Pt$_4$Mn (C2/m, no. 12) by r²SCAN -> bulk modulus B 233 GPa
SrRh$_2$Se$_4$O$_{12}$ (P2/m, no. 10) by r²SCAN -> bulk modulus B 65 GPa
AgRhO3 (Pmma) by r²SCAN -> bulk modulus B 161 GPa
PbCdLi$_2$ (Fm$\bar{3}$m, no. 225) by r²SCAN -> bulk modulus B 36 GPa
MoRu3 (Pmmn) by r²SCAN -> bulk modulus B 320 GPa
Mg$_4$Te$_3$S (Pmm2, no. 25) by r2SCAN+rVV10 -> bulk modulus B 43 GPa
BaCuCmTe$_3$ (Cmcm, no. 63) by r2SCAN+rVV10 -> bulk modulus B 40 GPa
AlPd$_4$La (Cmmm, no. 65) by r²SCAN -> bulk modulus B 132 GPa
Mo$_2$TiC$_2$ (C2/c, no. 15) by r²SCAN -> bulk modulus B 243 GPa
Bi$_2$PrLi$_3$ (P$\bar{3}$m1, no. 164) by r²SCAN -> bulk modulus B 40 GPa
Sn$_2$PdRuTa$_2$ (I$\bar{4}$2d, no. 122) by r²SCAN -> bulk modulus B 171 GPa
CuPdHfMg (F$\bar{4}$3m, no. 216) by r²SCAN -> bulk modulus B 127 GPa
AgEu (Pnma, no. 62) by r²SCAN -> bulk modulus B 36 GPa
ErFe4Ge2 (Pnnm) by r²SCAN -> bulk modulus B 124 GPa
C$_{10}$H$_{14}$N$_2$O$_4$S (P$\bar{1}$, no. 2) by r2SCAN+rVV10 -> bulk modulus B 10 GPa
SrIrTeO6 (P312) by r²SCAN -> bulk modulus B 105 GPa
MnSr$_2$BaO$_5$ (I4/mcm, no. 140) by r2SCAN+U -> bulk modulus B 90 GPa
AuMgY$_2$ (P4/mmm, no. 123) by r²SCAN -> bulk modulus B 60 GPa
RhSbAs (P2$_1$/c, no. 14) by r²SCAN -> bulk modulus B 131 GPa
Rh$_3$RuLa$_2$P$_4$ (P$\bar{4}$m2, no. 115) by r²SCAN -> bulk modulus B 161 GPa
AuCoSc$_2$C (P4/mmm, no. 123) by r²SCAN -> bulk modulus B 135 GPa
In$_3$Au$_2$PtSc$_3$ (P$\bar{6}$2m, no. 189) by r²SCAN -> bulk modulus B 108 GPa
Ba7Pt5 (C2/m) by r²SCAN -> bulk modulus B 32 GPa
GaSc$_3$O (Cmcm, no. 63) by r²SCAN -> bulk modulus B 108 GPa